crystal & space group & functional & result \\
\hline
ScB$_2$C$_2$ & Pbam, No. 55 & r²SCAN & states at the Fermi level per eV per atom of its element (Sc 3d) 0.52; states at the Fermi level per eV per atom of its element (B 2p) 0.085; states at the Fermi level per eV per atom of its element (C 2p) 0.089 \\
CsZnFe$_2$Cl$_8$ & C2/m, No. 12 & r2SCAN+U+rVV10 & states at the Fermi level per eV per atom of its element (Zn 3d) 0.012; states at the Fermi level per eV per atom of its element (Fe 3d) 2.94; states at the Fermi level per eV per atom of its element (Cl 3p) 0.20 \\
Y$_2$RhSi$_3$ & P6$_3$/mmc, No. 194 & r²SCAN & states at the Fermi level per eV per atom of its element (Y 4d) 0.35; states at the Fermi level per eV per atom of its element (Rh 4d) 0.28; states at the Fermi level per eV per atom of its element (Si 3p) 0.15 \\
Ni$_3$Au$_3$Te$_8$ & R$\bar{3}$m, No. 166 & r2SCAN+rVV10 & states at the Fermi level per eV per atom of its element (Ni 3d) 0.62; states at the Fermi level per eV per atom of its element (Au 5d) 0.20; states at the Fermi level per eV per atom of its element (Te 5s) 0.029; states at the Fermi level per eV per atom of its element (Te 5p) 0.61 \\
YAg$_2$Zn & Cmcm, No. 63 & r²SCAN & states at the Fermi level per eV per atom of its element (Y 4d) 1.26; states at the Fermi level per eV per atom of its element (Ag 4d) 0.052; states at the Fermi level per eV per atom of its element (Zn 3d) 0.011 \\
Sr$_4$Pd$_4$Al & P4$_2$/n, No. 86 & r²SCAN & states at the Fermi level per eV per atom of its element (Sr 4d) 0.48; states at the Fermi level per eV per atom of its element (Pd 4d) 0.14; states at the Fermi level per eV per atom of its element (Al 3p) 0.73 \\
La$_3$Ni$_2$Ge$_7$ & Cmmm, No. 65 & r²SCAN & states at the Fermi level per eV per atom of its element (La 5d) 0.34; states at the Fermi level per eV per atom of its element (La 4f) 0.082; states at the Fermi level per eV per atom of its element (Ni 3d) 0.34; states at the Fermi level per eV per atom of its element (Ge 4s) 0.043; states at the Fermi level per eV per atom of its element (Ge 4p) 0.24 \\
Co$_2$FeGe & P4/mmm, No. 123 & r²SCAN & states at the Fermi level per eV per atom of its element (Co 3d) 0.16; states at the Fermi level per eV per atom of its element (Fe 3d) 0.16; states at the Fermi level per eV per atom of its element (Ge 4s) 0.073; states at the Fermi level per eV per atom of its element (Ge 4p) 0.16 \\
Sr$_8$PtAgAu$_2$ & P2/m, No. 10 & r²SCAN & states at the Fermi level per eV per atom of its element (Sr 4d) 0.46; states at the Fermi level per eV per atom of its element (Pt 5d) 0.047; states at the Fermi level per eV per atom of its element (Ag 4d) 0.011; states at the Fermi level per eV per atom of its element (Au 5d) 0.018 \\
Sr2Ir2CuSi3 & Amm2 & r²SCAN & states at the Fermi level per eV per atom of its element (Sr 4d) 0.48; states at the Fermi level per eV per atom of its element (Ir 5d) 0.28; states at the Fermi level per eV per atom of its element (Cu 3d) 0.12; states at the Fermi level per eV per atom of its element (Si 3p) 0.40 \\
Pt$_2$HfGa & Fm$\bar{3}$m, No. 225 & r²SCAN & states at the Fermi level per eV per atom of its element (Pt 5d) 0.33; states at the Fermi level per eV per atom of its element (Hf 5d) 0.59; states at the Fermi level per eV per atom of its element (Ga 4s) 0.062; states at the Fermi level per eV per atom of its element (Ga 4p) 0.34 \\
Ag$_2$TiV$_2$Se$_6$ & C2/m, No. 12 & r²SCAN & states at the Fermi level per eV per atom of its element (Ag 4d) 0.024; states at the Fermi level per eV per atom of its element (Ti 3d) 0.052; states at the Fermi level per eV per atom of its element (V 3d) 0.63; states at the Fermi level per eV per atom of its element (Se 4p) 0.12 \\
Mg3Ir4Al & P4/mmm & r²SCAN & states at the Fermi level per eV per atom of its element (Ir 5d) 0.63; states at the Fermi level per eV per atom of its element (Al 3p) 0.19 \\
V$_4$MnRu & Cmmm, No. 65 & r²SCAN & states at the Fermi level per eV per atom of its element (V 3d) 0.66; states at the Fermi level per eV per atom of its element (Mn 3d) 0.35; states at the Fermi level per eV per atom of its element (Ru 4d) 0.24 \\
Sc$_2$MgHf$_2$ & R$\bar{3}$m, No. 166 & r²SCAN & states at the Fermi level per eV per atom of its element (Sc 3d) 0.90; states at the Fermi level per eV per atom of its element (Hf 5d) 0.88 \\
LaMg$_3$Rh$_4$ & P4/mmm, No. 123 & r²SCAN & states at the Fermi level per eV per atom of its element (La 5d) 0.47; states at the Fermi level per eV per atom of its element (La 4f) 0.030; states at the Fermi level per eV per atom of its element (Rh 4d) 0.65 \\